Formula & Case & Method & Remark & ΔE$_{seg}$ (bulk interstitial reference in NiSi$_2$, negative = segregation favored) [eV] \\
\hline
interstitial B at the Si-terminated NiSi$_2$(111)/Ti-terminated TiN(111) coincidence interface & most stable interstitial site that displaces no host atom, one solute atom per 0.88 nm², matched at 7:12 surface cells, rotated by 10.9°, TiN strained by -2.8% and -2.8% & r2SCAN meta-GGA & not checked against measurements; an idealized interface, with no sites tried inside the TiN & -3.15 \\